{"formula": "amorphous InGaZnO4", "case": "Zn atom (neighbours O at 1.89 and 1.99 Å; H at 1.57 Å; nearest metal Zn at 2.94 Å; 1.57 Å from the defect) at an O vacancy holding one H (charge +1; as H on metal; the missing O was bonded to 1 Ga and 2 Zn; nearest metals Zn at 1.8 Å, Zn at 2.6 Å, Ga at 3.5 Å, Zn at 3.6 Å and Zn at 3.6 Å)", "xc": "HSE06 on r2SCAN geometries", "remark": "such values missed their lab check; a learned potential made the glass; includes a lasting rearrangement of the glass", "⁶⁷Zn C_Q [MHz]": 54.5, "η (EFG)": 0.56}